Relaxed structures from a DFT study of Sn on Si's site at the C core of the Frank partial of vacancy type in SiC (P63mc)

They can include metastable forms and reference structures, such as a clean host or a free molecule. Learned potentials proposed many of the starting structures, and made any amorphous part.

The defect in the dipole's cell (C360Si359Sn, charge +2), relaxed in r2SCAN:
720
Lattice="15.9459 -19.0004 0.0069 16.0182 19.0004 0.1043 0 0 12.3107" pbc="T T T"
C 15.94 -9.074 0.034
C 14.207 -6.497 0.04
C 10.749 -3.761 0.037
C 5.383 4.884 0.031
Si 21.261 -10.863 0.053
C 21.253 -8.982 0.057
Si 19.474 -8.424 0.053
Si 24.801 -8.028 0.066
C 19.485 -6.539 0.07
Si 15.992 -5.933 0.061
Si 21.24 -5.856 0.075
C 16.043 -4.063 0.091
C 21.258 -3.992 0.092
Si 12.586 -3.37 0.077
Si 17.806 -3.436 0.101
C 17.882 -1.564 0.138
C 12.728 -1.543 0.147
Si 16.147 -0.938 0.141
Si 21.362 -0.909 0.145
C 8.935 3.089 0.099
C 14.286 3.405 0.139
C 19.487 3.423 0.146
Si 10.745 3.797 0.124
Si 21.244 3.99 0.141
Si 16.03 4.057 0.136
C 10.688 5.636 0.104
Si 7.108 5.782 0.069
C 16.005 5.93 0.114
C 21.271 5.851 0.104
Si 12.463 6.393 0.107
Si 17.768 6.572 0.11
C 7.124 7.676 0.068
C 12.47 8.264 0.091
C 17.767 8.465 0.089
Si 10.662 8.697 0.083
Si 15.992 9.082 0.089
C 10.665 10.573 0.066
Si 11.041 -0.907 0.18
C 11.07 0.875 0.191
C 16.123 0.928 0.17
Si 14.391 1.546 0.171
Si 19.538 1.553 0.209
C 21.273 0.919 0.295
Sn 8.986 1.038 0.341
Si 7.992 -5.291 1.444
C 8.048 -3.396 1.369
C 25.258 0.464 1.351
C 16.772 -16.746 1.504
C 18.611 -14.187 1.549
C 13.228 -14.038 1.515
Si 15.024 -13.485 1.532
C 9.729 -11.106 1.52
Si 13.285 -10.83 1.542
C 7.948 -8.399 1.498
Si 11.523 -8.17 1.536
C 11.536 -6.289 1.549
C 6.175 -5.684 1.486
C 2.64 -2.892 1.471
Si 4.467 -2.3 1.466
Si 24.23 -1.099 1.54
C 4.434 -0.344 1.522
Si 0.764 0.332 1.465
Si 27.181 0.533 1.49
Si 2.643 2.896 1.517
Si 20.39 -13.485 1.569
C 15.041 -11.57 1.553
C 20.398 -11.567 1.585
Si 18.602 -10.982 1.574
C 18.6 -9.087 1.586
C 13.272 -8.939 1.554
C 23.926 -8.733 1.605
Si 16.832 -8.454 1.579
Si 22.119 -8.291 1.601
C 16.851 -6.566 1.598
C 22.122 -6.427 1.611
Si 13.355 -5.851 1.582
Si 18.616 -5.931 1.61
Si 23.87 -5.701 1.603
C 18.654 -4.06 1.635
C 13.416 -4 1.621
C 23.848 -3.883 1.599
Si 15.2 -3.426 1.634
Si 20.404 -3.399 1.638
Si 9.873 -3.11 1.583
Si 25.501 -2.97 1.595
C 29.112 -2.93 1.576
C 30.883 -0.302 1.56
C 6.322 2.364 1.583
C 27.36 2.521 1.575
Si 29.179 3.028 1.594
Si 23.872 3.799 1.579
C 8.01 5.28 1.641
C 23.928 5.645 1.591
C 13.364 5.839 1.65
Si 25.749 5.997 1.607
Si 9.776 6.127 1.643
Si 15.123 6.538 1.649
Si 20.411 6.507 1.641
C 9.796 7.999 1.626
Si 7.98 8.396 1.611
C 15.121 8.424 1.63
C 20.415 8.39 1.621
Si 23.992 8.71 1.609
Si 13.331 8.95 1.628
Si 18.655 9.077 1.624
C 13.321 10.847 1.609
C 18.644 10.979 1.608
Si 11.514 11.308 1.604
Si 22.203 11.4 1.605
Si 16.86 11.636 1.607
C 11.5 13.22 1.593
C 16.848 13.561 1.592
Si 13.22 14.093 1.587
Si 18.644 14.176 1.59
Si 14.969 16.758 1.57
C 15.288 -1.559 1.677
C 20.496 -1.54 1.677
Si 13.567 -0.929 1.692
Si 18.739 -0.935 1.682
C 13.55 0.916 1.715
C 18.693 0.929 1.736
Si 11.81 1.495 1.731
Si 16.958 1.562 1.709
C 11.658 3.311 1.672
Si 8.004 3.41 1.665
C 16.89 3.438 1.678
C 22.087 3.361 1.685
Si 13.405 3.989 1.672
Si 18.638 4.057 1.68
C 18.636 5.932 1.652
C 10.019 -1.279 1.756
Si 22.165 1.516 1.872
C 8.782 -0.38 1.963
Si 6.089 0.451 2.024
C 7.467 -0.803 2.228
Si 24.476 1.276 2.836
Si 7.198 -2.638 2.864
C 14.031 -16.69 3.026
Si 15.857 -16.091 3.045
Si 8.854 -7.876 3.038
C 8.847 -5.977 3.012
Si 5.312 -4.966 3.022
C 5.353 -3.003 2.996
C 1.652 -0.32 3.014
Si 3.444 0.318 3.038
C 15.907 -14.168 3.07
Si 17.7 -13.542 3.089
Si 12.376 -13.301 3.056
C 17.716 -11.627 3.108
C 12.383 -11.389 3.077
Si 15.939 -10.966 3.097
Si 21.256 -10.859 3.135
Si 10.636 -10.582 3.063
C 15.939 -9.074 3.112
C 21.252 -8.979 3.136
C 10.605 -8.692 3.069
Si 14.184 -8.374 3.1
Si 19.473 -8.422 3.131
Si 24.801 -8.028 3.145
C 14.207 -6.497 3.12
C 19.486 -6.538 3.147
C 24.804 -6.161 3.141
Si 15.992 -5.933 3.139
Si 10.68 -5.612 3.09
Si 26.525 -5.261 3.138
C 10.734 -3.75 3.134
Si 22.996 -3.309 3.137
C 26.496 -3.333 3.132
Si 28.157 -2.33 3.11
C 23.159 -1.414 3.11
C 28.054 -0.269 3.054
Si 29.945 0.358 3.096
C 3.554 2.261 3.063
Si 5.344 3.014 3.113
C 24.692 3.093 3.098
Si 26.537 3.323 3.122
C 5.356 4.933 3.116
C 26.597 5.244 3.144
Si 23.07 6.325 3.141
C 23.074 8.199 3.146
C 10.665 10.572 3.145
C 21.304 10.842 3.147
C 15.976 10.984 3.149
Si 14.176 11.556 3.145
Si 19.538 11.582 3.146
C 14.149 13.496 3.129
C 19.531 13.506 3.131
Si 15.928 14.188 3.128
C 15.898 16.117 3.113
Si 17.712 16.751 3.113
Si 21.241 -5.856 3.152
C 16.043 -4.062 3.169
C 21.259 -3.993 3.169
Si 12.572 -3.362 3.162
Si 17.806 -3.436 3.178
C 17.88 -1.563 3.215
C 12.707 -1.53 3.235
Si 16.143 -0.937 3.218
Si 21.363 -0.909 3.222
C 16.117 0.929 3.244
Si 14.383 1.547 3.245
C 8.951 2.849 3.186
C 14.283 3.405 3.214
C 19.487 3.423 3.223
Si 10.727 3.751 3.207
Si 21.245 3.99 3.219
Si 16.028 4.057 3.212
C 10.678 5.605 3.183
Si 7.098 5.797 3.167
C 16.004 5.929 3.191
C 21.271 5.851 3.182
Si 12.457 6.38 3.186
Si 17.768 6.572 3.187
C 7.12 7.686 3.155
C 12.467 8.256 3.169
C 17.766 8.465 3.167
Si 10.661 8.695 3.163
Si 21.319 8.949 3.157
Si 15.991 9.08 3.166
Si 11.006 -0.909 3.284
C 10.99 0.887 3.287
Si 19.54 1.554 3.285
C 21.274 0.919 3.371
Si 9.185 1.004 3.447
Si 6.066 0.439 4.434
C 25.257 0.464 4.429
Si 7.98 -5.261 4.532
C 8.01 -3.349 4.458
C 2.617 -2.901 4.545
Si 4.432 -2.3 4.54
C 16.759 -16.746 4.587
C 18.601 -14.181 4.631
C 13.228 -14.039 4.593
Si 15.023 -13.485 4.611
C 15.041 -11.569 4.631
C 9.728 -11.106 4.598
Si 13.285 -10.829 4.62
C 13.271 -8.939 4.632
C 7.946 -8.397 4.577
Si 11.522 -8.167 4.615
C 11.535 -6.286 4.627
C 6.17 -5.683 4.563
Si 24.23 -1.1 4.618
C 4.341 -0.345 4.565
C 30.866 -0.305 4.647
Si 0.737 0.331 4.558
Si 27.18 0.532 4.57
Si 2.626 2.902 4.604
Si 20.378 -13.472 4.662
C 20.393 -11.559 4.669
Si 18.598 -10.979 4.654
C 18.599 -9.085 4.665
C 23.927 -8.733 4.684
Si 16.832 -8.453 4.657
Si 22.12 -8.292 4.679
C 16.852 -6.566 4.675
C 22.122 -6.427 4.689
Si 18.617 -5.932 4.688
Si 13.354 -5.847 4.659
Si 23.87 -5.701 4.681
C 18.656 -4.06 4.711
C 13.415 -3.996 4.697
C 23.848 -3.883 4.677
Si 15.199 -3.424 4.711
Si 20.405 -3.399 4.715
Si 9.829 -3.045 4.66
Si 25.501 -2.97 4.674
C 29.108 -2.932 4.655
C 6.274 2.402 4.65
C 27.359 2.52 4.653
Si 29.178 3.027 4.673
Si 8.004 3.331 4.724
C 11.664 3.308 4.749
Si 23.872 3.799 4.657
Si 13.405 3.988 4.748
C 8.018 5.23 4.7
C 23.928 5.644 4.669
C 13.364 5.838 4.727
C 18.636 5.932 4.729
Si 25.749 5.997 4.685
Si 9.773 6.11 4.718
Si 15.123 6.537 4.726
Si 20.411 6.507 4.718
C 9.795 7.988 4.702
Si 7.982 8.396 4.691
C 15.121 8.423 4.708
C 20.415 8.39 4.7
Si 23.992 8.711 4.687
Si 13.33 8.946 4.705
Si 18.654 9.076 4.703
C 13.321 10.844 4.687
C 18.642 10.977 4.688
Si 11.513 11.306 4.682
Si 22.203 11.402 4.684
Si 16.858 11.633 4.685
C 11.499 13.219 4.671
C 16.841 13.556 4.67
Si 13.218 14.091 4.665
Si 18.634 14.171 4.667
Si 14.962 16.755 4.651
C 15.287 -1.558 4.754
C 20.497 -1.54 4.753
C 9.938 -1.199 4.835
Si 13.564 -0.927 4.77
Si 18.741 -0.934 4.757
C 13.547 0.918 4.785
C 18.694 0.93 4.811
Si 11.806 1.494 4.82
Si 16.96 1.563 4.782
C 16.89 3.439 4.753
C 22.087 3.361 4.763
Si 18.638 4.057 4.756
Si 22.165 1.516 4.95
C 8.731 -0.087 5.04
C 7.255 -0.546 5.513
Si 7.167 -2.509 5.928
Si 24.475 1.276 5.914
C 14.029 -16.69 6.108
Si 15.853 -16.09 6.129
Si 12.376 -13.301 6.134
Si 10.635 -10.581 6.14
C 10.603 -8.691 6.145
Si 8.853 -7.869 6.114
C 8.845 -5.967 6.085
Si 5.315 -4.954 6.095
C 5.343 -2.996 6.063
C 1.664 -0.318 6.096
C 28.052 -0.269 6.136
Si 3.471 0.323 6.101
C 3.549 2.26 6.139
C 15.904 -14.168 6.15
Si 17.696 -13.541 6.171
C 17.713 -11.626 6.188
C 12.382 -11.389 6.154
Si 15.938 -10.966 6.176
Si 21.259 -10.864 6.214
C 15.939 -9.073 6.189
C 21.255 -8.983 6.215
Si 14.184 -8.374 6.176
Si 19.474 -8.424 6.209
Si 24.802 -8.027 6.222
C 14.21 -6.497 6.194
C 19.487 -6.539 6.225
C 24.804 -6.16 6.219
Si 15.994 -5.933 6.215
Si 21.241 -5.857 6.23
Si 10.676 -5.595 6.158
Si 26.525 -5.261 6.217
C 16.046 -4.063 6.243
C 21.259 -3.993 6.247
C 10.724 -3.724 6.195
Si 12.567 -3.352 6.233
Si 22.996 -3.309 6.215
C 26.496 -3.333 6.211
Si 28.157 -2.33 6.19
C 23.159 -1.414 6.188
Si 29.941 0.358 6.181
Si 5.346 2.988 6.178
C 24.692 3.093 6.176
Si 26.537 3.323 6.2
C 5.355 4.921 6.196
C 26.596 5.244 6.222
Si 7.105 5.77 6.232
Si 23.07 6.324 6.218
C 7.124 7.668 6.225
C 23.073 8.199 6.223
C 12.467 8.256 6.247
C 17.766 8.465 6.245
Si 10.661 8.691 6.239
Si 21.319 8.951 6.235
Si 15.991 9.08 6.244
C 10.665 10.569 6.222
C 21.304 10.844 6.224
C 15.975 10.983 6.227
Si 14.176 11.555 6.222
Si 19.539 11.584 6.223
C 14.149 13.496 6.207
C 19.532 13.509 6.207
Si 15.927 14.188 6.206
C 15.897 16.118 6.193
Si 17.71 16.752 6.193
Si 17.808 -3.436 6.254
C 17.886 -1.563 6.289
C 12.697 -1.522 6.306
Si 10.989 -0.888 6.345
Si 16.151 -0.937 6.289
Si 21.363 -0.909 6.3
C 16.124 0.929 6.315
Si 14.391 1.549 6.315
C 8.972 2.862 6.265
C 14.287 3.407 6.289
C 19.487 3.423 6.3
Si 10.73 3.751 6.284
Si 21.244 3.99 6.297
Si 16.03 4.058 6.289
C 10.683 5.604 6.259
C 16.006 5.93 6.268
C 21.271 5.851 6.26
Si 12.458 6.38 6.263
Si 17.768 6.572 6.265
C 11.031 0.904 6.388
C 21.274 0.919 6.449
Si 19.539 1.553 6.362
Si 9.22 1.024 6.482
Si 6.284 0.276 7.381
C 8.01 -3.325 7.517
C 25.256 0.464 7.508
C 6.173 -5.676 7.637
Si 7.98 -5.242 7.599
C 2.629 -2.896 7.622
Si 4.452 -2.303 7.601
C 4.462 -0.343 7.571
Si 0.759 0.331 7.638
Si 27.179 0.533 7.65
C 16.765 -16.746 7.668
C 18.604 -14.185 7.71
C 13.227 -14.038 7.672
Si 15.022 -13.485 7.69
Si 20.383 -13.482 7.736
C 15.04 -11.569 7.71
C 20.394 -11.565 7.748
C 9.728 -11.106 7.675
Si 18.6 -10.981 7.733
Si 13.284 -10.829 7.697
C 18.6 -9.087 7.742
C 13.271 -8.938 7.708
Si 16.832 -8.454 7.734
C 7.946 -8.397 7.652
Si 11.522 -8.166 7.687
C 11.537 -6.285 7.692
Si 13.357 -5.848 7.73
Si 9.834 -3.043 7.731
C 29.111 -2.931 7.734
Si 24.23 -1.099 7.696
C 30.879 -0.303 7.729
C 6.324 2.316 7.668
C 27.359 2.521 7.732
Si 2.634 2.898 7.678
Si 23.871 3.799 7.734
C 23.927 5.644 7.746
C 11.5 13.22 7.749
C 16.845 13.559 7.747
Si 13.22 14.092 7.743
Si 18.64 14.174 7.744
Si 14.968 16.757 7.731
C 23.927 -8.734 7.759
Si 22.121 -8.292 7.757
C 16.852 -6.566 7.752
C 22.122 -6.427 7.767
Si 18.617 -5.932 7.765
Si 23.87 -5.701 7.759
C 18.656 -4.06 7.789
C 13.42 -3.998 7.763
C 23.848 -3.883 7.755
Si 15.204 -3.425 7.783
Si 20.405 -3.399 7.793
Si 25.501 -2.97 7.752
C 15.302 -1.56 7.822
C 20.497 -1.54 7.832
Si 13.586 -0.924 7.83
Si 18.741 -0.935 7.834
Si 29.177 3.028 7.753
Si 8.022 3.322 7.778
C 11.676 3.317 7.828
C 16.889 3.439 7.832
C 22.086 3.361 7.84
Si 13.413 3.993 7.826
Si 18.638 4.057 7.834
C 8.022 5.226 7.775
C 13.369 5.842 7.805
C 18.636 5.932 7.807
Si 25.749 5.997 7.763
Si 9.775 6.109 7.791
Si 15.126 6.54 7.804
Si 20.411 6.507 7.796
C 9.796 7.988 7.779
Si 7.982 8.394 7.761
C 15.123 8.425 7.786
C 20.415 8.39 7.777
Si 23.992 8.712 7.763
Si 13.331 8.947 7.782
Si 18.654 9.077 7.78
C 13.321 10.845 7.765
C 18.643 10.978 7.765
Si 11.514 11.307 7.759
Si 22.205 11.407 7.759
Si 16.859 11.635 7.763
C 9.966 -1.205 7.915
C 13.58 0.92 7.86
C 18.694 0.929 7.888
Si 11.852 1.506 7.888
Si 16.96 1.563 7.859
Si 22.164 1.516 8.028
C 8.763 -0.132 8.134
C 7.311 -0.588 8.628
Si 7.191 -2.536 9.012
Si 24.474 1.276 8.992
C 5.359 -2.997 9.14
C 14.033 -16.689 9.186
Si 15.859 -16.091 9.206
C 15.906 -14.168 9.229
Si 17.7 -13.544 9.248
Si 12.375 -13.3 9.212
C 12.382 -11.388 9.232
Si 10.636 -10.581 9.216
C 10.606 -8.69 9.22
Si 8.854 -7.872 9.187
C 8.85 -5.972 9.152
Si 10.684 -5.611 9.225
Si 5.32 -4.954 9.171
C 1.725 -0.317 9.165
C 28.056 -0.268 9.214
Si 3.563 0.323 9.15
C 3.579 2.251 9.208
Si 5.381 2.939 9.217
C 17.715 -11.629 9.266
Si 15.939 -10.967 9.254
Si 21.258 -10.862 9.288
C 15.94 -9.074 9.266
C 21.253 -8.981 9.292
Si 14.185 -8.374 9.253
Si 19.474 -8.423 9.287
Si 24.802 -8.028 9.299
C 14.208 -6.497 9.27
C 19.486 -6.539 9.303
C 24.804 -6.16 9.297
Si 15.993 -5.933 9.292
Si 21.241 -5.856 9.308
Si 26.525 -5.26 9.294
C 16.045 -4.062 9.321
C 21.258 -3.992 9.325
C 10.747 -3.749 9.253
Si 12.586 -3.363 9.302
Si 17.808 -3.436 9.332
Si 22.996 -3.309 9.292
C 26.497 -3.332 9.289
Si 28.159 -2.329 9.268
C 23.158 -1.414 9.266
Si 29.95 0.359 9.259
C 8.986 2.866 9.343
C 24.691 3.094 9.254
Si 26.536 3.323 9.278
C 5.375 4.891 9.258
C 26.596 5.244 9.3
C 10.686 5.611 9.336
Si 7.103 5.786 9.29
C 16.007 5.931 9.346
C 21.27 5.85 9.337
Si 23.069 6.325 9.295
Si 12.461 6.383 9.34
Si 17.769 6.573 9.343
C 7.121 7.679 9.293
C 23.073 8.199 9.3
C 12.468 8.258 9.324
C 17.767 8.466 9.323
Si 10.662 8.695 9.314
Si 21.32 8.952 9.311
Si 15.992 9.082 9.322
C 10.666 10.572 9.299
C 21.306 10.846 9.301
C 15.977 10.986 9.305
Si 14.178 11.558 9.3
Si 19.541 11.586 9.301
C 14.153 13.499 9.285
C 19.536 13.511 9.285
Si 15.933 14.192 9.284
C 15.911 16.123 9.271
Si 17.733 16.756 9.27
C 17.885 -1.564 9.368
C 12.751 -1.536 9.367
Si 11.072 -0.896 9.379
Si 16.15 -0.938 9.369
Si 21.362 -0.909 9.378
C 11.088 0.898 9.442
C 16.13 0.927 9.398
Si 14.4 1.548 9.398
Si 19.537 1.553 9.44
C 14.289 3.407 9.37
C 19.486 3.423 9.378
Si 10.745 3.76 9.36
Si 21.244 3.99 9.374
Si 16.032 4.058 9.368
C 21.272 0.919 9.527
Si 9.302 1.039 9.498
Si 6.341 0.318 10.495
C 8.049 -3.371 10.589
C 25.257 0.464 10.585
C 16.78 -16.746 10.741
C 13.228 -14.038 10.749
C 7.947 -8.399 10.728
C 6.178 -5.678 10.715
Si 7.993 -5.272 10.673
C 2.649 -2.889 10.704
Si 4.482 -2.302 10.683
C 4.534 -0.34 10.677
Si 0.791 0.332 10.707
Si 27.18 0.533 10.725
C 18.614 -14.192 10.785
Si 15.023 -13.485 10.766
Si 20.398 -13.501 10.807
C 15.041 -11.569 10.787
C 20.401 -11.577 10.821
C 9.729 -11.105 10.752
Si 18.605 -10.986 10.809
Si 13.285 -10.829 10.775
C 18.601 -9.09 10.82
C 13.273 -8.939 10.786
C 23.926 -8.734 10.837
Si 16.833 -8.455 10.812
Si 22.12 -8.29 10.834
Si 11.523 -8.169 10.765
C 16.851 -6.567 10.831
C 22.122 -6.426 10.844
C 11.538 -6.289 10.772
Si 13.357 -5.851 10.809
Si 18.616 -5.932 10.843
Si 23.87 -5.701 10.836
C 13.421 -4 10.844
C 23.848 -3.883 10.832
Si 9.881 -3.109 10.792
Si 25.501 -2.97 10.829
C 29.115 -2.928 10.811
Si 24.23 -1.099 10.774
C 30.897 -0.301 10.801
C 6.353 2.319 10.759
C 27.359 2.521 10.809
Si 2.653 2.891 10.751
Si 29.178 3.029 10.829
Si 8.018 3.391 10.829
Si 23.871 3.799 10.812
C 8.014 5.271 10.832
C 23.927 5.645 10.824
Si 25.749 5.998 10.84
Si 7.981 8.395 10.838
Si 23.992 8.711 10.839
C 13.322 10.848 10.842
C 18.645 10.981 10.844
Si 11.514 11.308 10.836
Si 22.206 11.404 10.837
Si 16.862 11.638 10.841
C 11.501 13.221 10.826
C 16.851 13.563 10.826
Si 13.222 14.094 10.821
Si 18.649 14.179 10.822
Si 14.975 16.76 10.807
C 18.654 -4.06 10.867
Si 15.205 -3.426 10.864
Si 20.404 -3.399 10.871
C 15.3 -1.561 10.907
C 20.496 -1.54 10.91
C 10.081 -1.276 10.922
Si 13.583 -0.928 10.917
Si 18.739 -0.935 10.914
C 8.891 -0.381 10.904
C 13.58 0.917 10.943
Si 16.959 1.562 10.942
C 11.672 3.318 10.911
C 16.889 3.438 10.912
C 22.086 3.361 10.918
Si 13.413 3.993 10.906
Si 18.638 4.056 10.913
C 13.368 5.843 10.883
C 18.636 5.932 10.885
Si 9.777 6.126 10.864
Si 15.126 6.54 10.881
Si 20.411 6.507 10.874
C 9.797 7.998 10.854
C 15.123 8.425 10.864
C 20.415 8.391 10.854
Si 13.332 8.951 10.859
Si 18.655 9.078 10.858
C 18.694 0.929 10.969
Si 11.85 1.504 10.971
Si 22.164 1.516 11.106
C 7.624 -0.706 11.443
Si 7.256 -2.596 12.095
Si 24.474 1.276 12.069
C 8.854 -5.987 12.234
C 5.392 -2.972 12.225
C 1.736 -0.315 12.243
C 14.035 -16.689 12.26
Si 15.862 -16.09 12.278
C 15.908 -14.168 12.303
Si 17.703 -13.545 12.321
Si 12.376 -13.301 12.289
C 17.716 -11.63 12.341
C 12.383 -11.389 12.309
Si 15.94 -10.967 12.33
Si 10.637 -10.583 12.295
C 10.608 -8.693 12.3
Si 14.184 -8.375 12.332
Si 8.856 -7.881 12.266
Si 10.686 -5.622 12.313
Si 5.331 -4.952 12.253
Si 28.159 -2.329 12.343
C 23.158 -1.414 12.344
C 28.057 -0.267 12.287
Si 3.584 0.326 12.251
Si 29.952 0.359 12.329
C 3.589 2.249 12.291
Si 5.389 2.927 12.316
C 24.691 3.094 12.331
C 15.913 16.125 12.347
Si 17.737 16.758 12.346
C 24.804 -6.16 12.374
Si 26.525 -5.26 12.371
Si 22.996 -3.309 12.37
C 26.497 -3.332 12.365
Si 26.537 3.323 12.355
C 26.596 5.245 12.377
Si 23.07 6.325 12.373
C 23.074 8.199 12.378
Si 21.32 8.95 12.389
C 21.306 10.843 12.378
C 15.977 10.986 12.382
Si 14.178 11.559 12.378
Si 19.544 11.587 12.379
C 14.153 13.5 12.362
C 19.543 13.518 12.364
Si 15.934 14.193 12.361
